According to GGA-PBE, monoclinic AlGaO3 (C2/m) (remark: doubtful: it includes the strain energy of another functional's geometry) has a ΔH_mix relative to Ga₂O₃ (C2/m) and Al₂O₃ (C2/m) of -5.996 meV/atom. According to GGA-PBE, AlGa₃O₆ (#8) has a ΔH_mix relative to Ga₂O₃ (C2/m) and Al₂O₃ (C2/m) of 1.250 meV/atom. According to PBE+D3(BJ), Al3GaO6 (Cm) (remark: doubtful: it includes the strain energy of another functional's geometry) has a ΔH_mix relative to Ga₂O₃ (C2/m) and Al₂O₃ (C2/m) of 8.135 meV/atom.